Simulation summary

When an In atom (bonded to 5 O; 3.10 Å from the defect) at interstitial H (charge -1; as H on metal; nearest metals Ga at 1.6 Å, In at 2.9 Å, Zn at 2.9 Å, In at 3.1 Å and Zn at 3.1 Å) in low-density a-InGaZnO4 (ρ = 4.75 g/cm³) is calculated with DFT-r2SCAN (remark: such values missed their lab check, which had only other elements; a learned potential made the glass; the structure isn't a minimum in HSE06; usually not the lowest form at this charge; includes a lasting rearrangement of the glass), the quadrupole coupling constant C_Q of ¹¹⁵In is 205 MHz and the asymmetry parameter η of the electric field gradient tensor is 0.67.
We ran DFT-r2SCAN on Cu at an interstitial site adjacent to Si at the Hf position in m-HfO2 (charge -1, C1 symmetry, atom: the defect's Si, with 3 O and 1 Cu as neighbours) and found that its Einstein frequency along the stiffest axis (all other atoms fixed) is 596 cm-1, its Einstein wavenumber along the intermediate principal axis (all other atoms fixed) is 517 cm-1 and its single-atom vibrational frequency in the softest direction with all other atoms frozen is 465 cm-1.
When CH3NC(a) → CH2NC(a) + H(a) on the Rh(111) facet is calculated with rev-vdW-DF2, the d(C–H) at the transition state for the bond being cleaved is 1.55 angstrom, the magnitude of the imaginary vibrational wavenumber at the saddle point, slab kept rigid is 906 cm-1, the Q_ads^TS (Bader, net) is -0.39 e and the change in forward activation energy on including zero-point energy is -0.14 eV.
When a C atom (in a molecule with no bond to the surface; bonded to 3 H and C; one of 4 alike) of intact adsorbed SiH3(NiPr2) on amorphous SiO2 with 4.1 OH per nm² (coverage 0.69 per nm²) is calculated with r2SCAN ΔSCF on r2SCAN+rVV10 geometries (remark: its lab check passed, but had no case like this; one small patch, and a learned potential made the glass; the surface is metastable, as it has a lower form; at best metastable, as a reacted form is lower), the E_B(C 1s) (adsorbate-free surface E_vac = 0, calibrated to one experimental line) is 290.40 eV.
When H2 adsorbed on H-precovered Ru(0001) with 7.9 H atoms per nm² (simulation cell of 1.02 nm² in the surface plane) is calculated with RPBE//rev-vdW-DF2 (remark: the same calculation in rev-vdW-DF2 missed its lab check on clean surfaces), the E_ad (negative = bound) is -0.28 eV.
We ran RPBE//rev-vdW-DF2 on CH2CHC(O)CCHC(a) → CHCHC(O)CCHC(a) + H(a) on the Mo(110) facet and found that its intrinsic activation energy of the surface step, from the adsorbed reactant is 0.60 eV.
When the removal of one surface atom as SiBr4(g) on H-passivated Si(110) (one H per top Si atom) in which 9.6 H/nm² have been swapped for Br (lateral cell area of 1.25 nm²) is calculated with r2SCAN+rVV10 (remark: not checked against measurements; a rebuilt layer, which a real surface needn't reach; an upper bound), the lowest removal energy found among the sites, with any ligands supplied by the surface is 4.28 eV.
When a C atom (in C4H9S; bonded to 3 H and C) of reacted BuSH (split into C4H9S (on Zr) and H (on O)) on monoclinic ZrO2(-111) hydroxylated to 4.5 bridged OH groups/nm² (surface coverage 0.75 nm⁻²) is calculated with r2SCAN ΔSCF on r2SCAN+rVV10 geometries (remark: its lab check passed, but had no case like this; other products may be lower), the E_B(C 1s) (adsorbate-free surface E_vac = 0, calibrated to one experimental line) is 289.16 eV.